Crystal; Space group; Method; Result
monoclinic RbCuCl4; No. 14; r2SCAN + SOC; "valence-band spin-splitting energy 0.00 meV; VB spin-splitting coefficient α 0.00 eV Å; conduction-band spin splitting 0.00 meV; spin-splitting strength α in the conduction band 0.00 eV Å"
monoclinic CsKCN2; No. 8; r2SCAN + SOC; "valence-band spin-splitting energy 0.00 meV; conduction-band spin splitting 0.00 meV"
orthorhombic Cs2Be3S4; No. 72; r2SCAN + SOC; "valence-band spin-splitting energy 0.00 meV; VB spin-splitting coefficient α 0.00 eV Å; conduction-band spin splitting 0.00 meV; spin-splitting strength α in the conduction band 0.00 eV Å"
Zn5SeS4; P3m1; r2SCAN + SOC; "valence-band spin-splitting energy 0.00 meV; conduction-band spin splitting 0.00 meV"
CsKCuAs; P21/m; r2SCAN + SOC; "valence-band spin-splitting energy 0.00 meV; VB spin-splitting coefficient α 0.00 eV Å; conduction-band spin splitting 0.00 meV; spin-splitting strength α in the conduction band 0.00 eV Å"
chalcopyrite magnesium silicon nitride; -; r2SCAN + SOC; "valence-band spin-splitting energy 0.00 meV; conduction-band spin splitting 0.00 meV"
Ba2BeP2; Ibam; r2SCAN + SOC; "valence-band spin-splitting energy 0.00 meV; VB spin-splitting coefficient α 0.00 eV Å; conduction-band spin splitting 0.00 meV; spin-splitting strength α in the conduction band 0.00 eV Å"
monoclinic C7H6ClNO5; No. 4; r2SCAN + SOC; "valence-band spin-splitting energy 3 meV; conduction-band spin splitting 0.00 meV"
tetragonal K3PdCl5; No. 127; r2SCAN + SOC; "valence-band spin-splitting energy 0.00 meV; VB spin-splitting coefficient α 0.00 eV Å; conduction-band spin splitting 0.00 meV; spin-splitting strength α in the conduction band 0.00 eV Å"
tetragonal Li2TlAlO4; No. 121; r2SCAN + SOC; "valence-band spin-splitting energy 21 meV; conduction-band spin splitting 0.00 meV"
trigonal RbInSnCl6; No. 149; r2SCAN + SOC; "valence-band spin-splitting energy 11 meV; conduction-band spin splitting 0.00 meV"
monoclinic LiAcO(TeO3); No. 11; r2SCAN + SOC; "valence-band spin-splitting energy 0.00 meV; VB spin-splitting coefficient α 0.00 eV Å; conduction-band spin splitting 0.00 meV; spin-splitting strength α in the conduction band 0.00 eV Å"
triclinic C20H20O6; No. 2; r2SCAN + SOC; "valence-band spin-splitting energy 0.00 meV; VB spin-splitting coefficient α 0.00 eV Å; conduction-band spin splitting 0.00 meV; spin-splitting strength α in the conduction band 0.00 eV Å"
monoclinic ZrOSCl6; No. 14; r2SCAN + SOC; "valence-band spin-splitting energy 0.00 meV; VB spin-splitting coefficient α 0.00 eV Å; conduction-band spin splitting 0.00 meV; spin-splitting strength α in the conduction band 0.00 eV Å"
Sr4BiO(PO4)3; P21/m; r2SCAN + SOC; "valence-band spin-splitting energy 0.00 meV; VB spin-splitting coefficient α 0.00 eV Å; conduction-band spin splitting 0.00 meV; spin-splitting strength α in the conduction band 0.00 eV Å"
rhombohedral ordered Sr0.5Ca0.5Po; No. 166; r2SCAN + SOC; "valence-band spin-splitting energy 0.00 meV; VB spin-splitting coefficient α 0.00 eV Å; conduction-band spin splitting 0.00 meV; spin-splitting strength α in the conduction band 0.00 eV Å"
Zn2GaV3O11; P-1; r2SCAN + SOC; "valence-band spin-splitting energy 0.00 meV; VB spin-splitting coefficient α 0.00 eV Å; conduction-band spin splitting 0.00 meV; spin-splitting strength α in the conduction band 0.00 eV Å"
hexagonal KZn4SbO7; No. 186; r2SCAN + SOC; "valence-band spin-splitting energy 4 meV; conduction-band spin splitting 0.00 meV"
tetragonal Ba2Ca2BiAsO; No. 107; r2SCAN + SOC; "valence-band spin-splitting energy 0.00 meV; VB spin-splitting coefficient α 0.14 eV Å; conduction-band spin splitting 0.00 meV; spin-splitting strength α in the conduction band 0.14 eV Å"
C10H11BrN4; P-1; r2SCAN + SOC; "valence-band spin-splitting energy 0.00 meV; VB spin-splitting coefficient α 0.00 eV Å; conduction-band spin splitting 0.00 meV; spin-splitting strength α in the conduction band 0.00 eV Å"
alpha-germanium monosulfide; -; r2SCAN + SOC; "valence-band spin-splitting energy 0.00 meV; VB spin-splitting coefficient α 0.00 eV Å; conduction-band spin splitting 0.00 meV; spin-splitting strength α in the conduction band 0.00 eV Å"
triclinic C4H6N2O6; No. 2; r2SCAN + SOC; "valence-band spin-splitting energy 0.00 meV; VB spin-splitting coefficient α 0.00 eV Å; conduction-band spin splitting 0.00 meV; spin-splitting strength α in the conduction band 0.00 eV Å"
Y2CuS4; P21/c; r2SCAN + SOC; "valence-band spin-splitting energy 0.00 meV; VB spin-splitting coefficient α 0.00 eV Å; conduction-band spin splitting 0.00 meV; spin-splitting strength α in the conduction band 0.00 eV Å"
LiCl3; P21/m; r2SCAN + SOC; "valence-band spin-splitting energy 0.00 meV; VB spin-splitting coefficient α 0.00 eV Å; conduction-band spin splitting 0.00 meV; spin-splitting strength α in the conduction band 0.00 eV Å"
monoclinic Cs2SiB4O9; No. 5; r2SCAN + SOC; "valence-band spin-splitting energy 0.00 meV; conduction-band spin splitting 0.00 meV"
Ca3NCl3; P21/m; r2SCAN + SOC; "valence-band spin-splitting energy 0.00 meV; VB spin-splitting coefficient α 0.00 eV Å; conduction-band spin splitting 0.00 meV; spin-splitting strength α in the conduction band 0.00 eV Å"
monoclinic LiAg2Bi3S6; No. 12; r2SCAN + SOC; "valence-band spin-splitting energy 0.00 meV; VB spin-splitting coefficient α 0.00 eV Å; conduction-band spin splitting 0.00 meV; spin-splitting strength α in the conduction band 0.00 eV Å"
triclinic C14H28CdN2O12S2; No. 2; r2SCAN + SOC; "valence-band spin-splitting energy 0.00 meV; VB spin-splitting coefficient α 0.00 eV Å; conduction-band spin splitting 0.00 meV; spin-splitting strength α in the conduction band 0.00 eV Å"
monoclinic RbLiPbSe2; No. 12; r2SCAN + SOC; "valence-band spin-splitting energy 0.00 meV; VB spin-splitting coefficient α 0.00 eV Å; conduction-band spin splitting 0.00 meV; spin-splitting strength α in the conduction band 0.00 eV Å"
monoclinic HgS2O7; No. 14; r2SCAN + SOC; "valence-band spin-splitting energy 0.00 meV; VB spin-splitting coefficient α 0.00 eV Å; conduction-band spin splitting 0.00 meV; spin-splitting strength α in the conduction band 0.00 eV Å"
tetragonal Tl4InCl5; No. 79; r2SCAN + SOC; "valence-band spin-splitting energy 3 meV; VB spin-splitting coefficient α 0.06 eV Å; conduction-band spin splitting 290 meV"
monoclinic Pb2UO5; No. 15; r2SCAN + SOC; "valence-band spin-splitting energy 0.00 meV; VB spin-splitting coefficient α 0.00 eV Å; conduction-band spin splitting 0.00 meV; spin-splitting strength α in the conduction band 0.00 eV Å"